We ran LDA on Zr_Hf in HfTiAl2 in P4/mmm, No. 123 (1 in 8) (remark: doubtful: it includes the strain energy of another functional's geometry) and found that its substitutional energy is -0.17 eV.

We ran HSE06 on Zn_Ti in pseudobrookite magnesium dititanate (1 in 12) and found that its substitutional energy is 10.22 eV.

When In substituting for Tl in Tl2ZrF6 in P-3m1 (1 in 6) is calculated with PBEsol, the substitutional energy is 0.40 eV.

We ran HSE06 on Bi_Zn (site 4 of 5) in 15R-zinc sulphide (1 in 15) (remark: doubtful: it includes the strain energy of another functional's geometry) and found that its substitutional energy is 3.54 eV.

We ran r²SCAN on Ca_Ba in BaSe2S in P-421m, No. 113 (1 in 8) and found that its substitutional energy is 0.96 eV.

When Se_Br (2-fold site) in potassium tribromide in R-3m, No. 166 (1 in 24) is calculated with LDA, the substitutional energy is 1.66 eV.

We ran PBEsol on Cl_F in potassium tetrafluoropalladate(II) in P4/mmm, No. 123 (1 in 16) and found that its substitutional energy is 1.48 eV.

We ran PBEsol on O substituting for C in Si5C in Cmc21 (1 in 6) and found that its substitutional energy is -3.34 eV.

When Al_Sn in Ag2MnSnS4 in I-42m, No. 121 (1 in 4) is calculated with HSE06, the substitutional energy is -0.95 eV.

We ran r²SCAN on Si substituting for C (site 4 of 4) in Ta2TiC3 in P-3m1 (1 in 24) and found that its substitutional energy is 4.15 eV.

We ran r²SCAN on As_S (site 4 of 4) in Pb6SnS7 in Immm, No. 71 (1 in 14) and found that its substitutional energy is 1.37 eV.

We ran MACE-MPA-0 (machine-learned potential) on K_Sr (site 2 of 2) in BaSr2Cu in R3m, No. 160 (1 in 14) and found that its substitutional energy is 0.75 eV.

When Co_Ni (next to 3 Ge) in La2Ni2GeSi in P-6m2, No. 187 (1 in 8) is calculated with PBEsol, the substitutional energy is 0.54 eV.

When Mn_Cu in L12 AuCu3 (1 in 24) is calculated with r2SCAN+rVV10 (remark: doubtful: it includes the strain energy of another functional's geometry), the substitutional energy is -0.26 eV.

When Li_Mg in CsRbMg2Bi2 in P4mm, No. 99 (1 in 8) is calculated with PBEsol, the substitutional energy is 0.32 eV.

We ran HSE06 on Bi_Se in Na3NbS2Se2 in Fmm2, No. 42 (1 in 8) (remark: doubtful: it includes the strain energy of another functional's geometry) and found that its substitutional energy is 3.15 eV.

When P_B in AlB2-type magnesium diboride (1 in 48) is calculated with HSE06 (remark: doubtful: it includes the strain energy of another functional's geometry), the substitutional energy is -0.69 eV.

When Ga_Cd (site 5 of 6) in Cd2SSe in Pmm2, No. 25 (1 in 16) is calculated with r2SCAN-L (remark: doubtful: it includes the strain energy of another functional's geometry), the substitutional energy is 0.93 eV.

We ran HSE06 on Ge_As in InGa4P3As2 in I-4m2, No. 119 (1 in 6) (remark: doubtful: it includes the strain energy of another functional's geometry) and found that its substitutional energy is 1.58 eV.

When Pb_Nb in TaNbW2 in F-43m, No. 216 (1 in 8) is calculated with PBEsol (remark: doubtful), the substitutional energy is 2.67 eV.

When Re substituting for V in A15 V3Sn in Pm-3n (1 in 24) is calculated with PET-MAD-S 1.6 (machine-learned potential), the substitutional energy is -0.07 eV.

We ran TM on Ag substituting for Bi (3-fold site) in laitakarite (Bi4Se3) in R-3m (1 in 16) (remark: doubtful: it includes the strain energy of another functional's geometry) and found that its substitutional energy is 1.24 eV.

We ran PET-OMAD-S (machine-learned potential) on Se_S in V2CS in R-3m, No. 166 (1 in 7) and found that its substitutional energy is 0.82 eV.

When Si substituting for Ni in delta-Al3Ni2 in P-3m1 (1 in 18) is calculated with r²SCAN, the substitutional energy is 1.67 eV.